FeNi3B4 (Pm) by DFT (PBE) (remark: doubtful: it includes the strain energy of another functional's geometry) -> energy of mixing from FeB and NiB in the Pnma structure -18.46 meV/atom